DFT results

amorphous Si62Ge17Zr12Ti9 oxide | r2SCAN with HSE06's shift (remark: a learned potential made the glass) | calculated Tauc gap energy ET 5.10 eV | n(633 nm) 1.593
glassy Ga10Ge6S84 | r2SCAN+D3 (remark: a learned potential made the glass) | formation energy -0.139 eV/atom
glassy Ge17S20Se63 | DFT (r2SCAN) (remark: a learned potential made the glass) | static k value 6.94
amorphous Si89Mg11 oxide | r2SCAN+rVV10 (remark: a learned potential made the glass) | gravimetric density 2.314 g/cm^3 | elastic modulus 72.0 GPa | average cation CN 4.03 | bond length (mean) 1.664 Å | formation energy -2.96 eV/atom
glassy Hf0.43Al0.37Zr0.2OxNy (N/(N+O) = 0.29) | DFT (r2SCAN) (remark: a learned potential made the glass) | static k value 17.4
glassy Al0.5Si0.38La0.12OxNy (N/(N+O) = 0.11) | a learned potential | specific mass 3.261 g/cm^3 | number density n 77.29 atoms/nm³ | average cation coordination 4.531
glassy As24Ga6Ge26Se44 | hybrid DFT (HSE06) (remark: a learned potential made the glass) | calculated Eg excluding tail states 1.83 eV
glassy N0.54Si0.46 (density 2.934 g/cm³) | DFT (r2SCAN) (remark: a learned potential made the glass) | static k value 11.3